gas-phase ion-pair formation e⁻ + WOCl4(NHMe2) → WCl4(NHMe2)⁺ + O⁻ + e⁻; r2SCAN-D4//ωB97X-D3(BJ) (remark: not checked against measurements); minimum energy thermochemically required for the reaction at 0 K 11.80 eV
gas-phase dissociative electron attachment e⁻ + NEt2 → NEt⁻ + C2H5, parent molecule: diethylaminyl radical; PBE0-D3(BJ)//ωB97X-D3(BJ) (remark: not checked against measurements); minimum energy thermochemically required for the reaction at 0 K 2.89 eV
gas-phase dissociative ionization e⁻ + Ta(NtBu)(NMe2) → Ta(NMe2)⁺ + NtBu + 2 e⁻; ωB97M-V//ωB97X-D3(BJ) (remark: not checked against measurements; a ground state's spin is unsure); minimum energy thermochemically required for the reaction at 0 K 12.43 eV
the gas-phase dissociative ionization e⁻ + MoF4(OH) → MoF4⁺ + OH + 2 e⁻; ωB97M-V//ωB97X-D3(BJ) (remark: not checked against measurements); minimum energy thermochemically required for the reaction at 0 K 12.83 eV
gas-phase dissociative electron attachment e⁻ + SiCl2(NEt2) → SiCl(NEt2)⁻ + Cl; ωB97M-V//ωB97X-D3(BJ) (remark: not checked against measurements); minimum energy thermochemically required for the reaction at 0 K 2.47 eV
gas-phase dissociative ionization e⁻ + InH2(tBu) → InH(tBu) + H⁺ + 2 e⁻; PBE0-D3(BJ)//ωB97X-D3(BJ) (remark: not checked against measurements); minimum energy thermochemically required for the reaction at 0 K 16.44 eV
gas-phase dissociative electron attachment e⁻ + SbMe2 → SbMe + CH3⁻; r2SCAN-D4//ωB97X-D3(BJ) (remark: not checked against measurements); minimum energy thermochemically required for the reaction at 0 K 2.23 eV
polar dissociation of an isolated TaF3(NH2) molecule to TaF3⁺ and NH2⁻ by electron impact; ωB97M-V//ωB97X-D3(BJ) (remark: not checked against measurements); minimum energy thermochemically required for the reaction at 0 K 11.28 eV